{"compound": "mono-F-terminated Ge(100)-(2×1) (one F bonded to each dimer atom)", "system": "etch step (*Ge)GeF3 + Br(g) → *Ge• + GeBrF3(g) (Br• breaking the last Ge-Ge back bond; once the site has reacted with 2 F2), 1.28 nm² cell", "method": "r2SCAN+rVV10", "remark": "its electronic state is in doubt; the saddle covers only a later part of the step", "interatomic Ge-Br distance in the activated complex (bond made by the reaction) [Å]": 2.26, "Ge-Ge distance at the transition state, a bond that the reaction breaks [Å]": 3.20, "lower bound on the imaginary frequency of the first-order saddle point [cm^-1]": 84}